Calculated properties

Al₂O₃/Al₀.₂₅Ga₀.₇₅N(0001) stack, O vacancy (charge 0; 1.7 Å into the amorphous Al2O3 from the interface at the N face (000-1) of Al0.25Ga0.75N; nearest its centre are H at 0.4 Å, Al at 1.9 Å and Al at 2.0 Å) in a stack by PBEsol on HSE06 geometries (remark: atoms' shifts narrowly missed their lab check; one small model of the interface; the glass has partly ordered; atoms move off their sites; a bond of the stack has broken) -> initial-state O 1s binding-energy shift caused by the defect (one atom 2.9 Å from the defect's centre) 0.51 eV, initial-state O 1s binding-energy shift caused by the defect (mean over 2 atoms 3.1 Å from the defect's centre, the lower in value of 2 sorts there) 0.28 eV, initial-state O 1s binding-energy shift caused by the defect (one atom 3.1 Å from the defect's centre, the higher in value of 2 sorts there) 0.59 eV, initial-state N 1s binding-energy shift caused by the defect (one atom 3.1 Å from the defect's centre, the lower in value of 2 sorts there) -0.05 eV, initial-state N 1s binding-energy shift caused by the defect (one atom 3.1 Å from the defect's centre, the higher in value of 2 sorts there) 0.02 eV, initial-state Al 2p binding-energy shift caused by the defect (one atom 3.3 Å from the defect's centre) 0.24 eV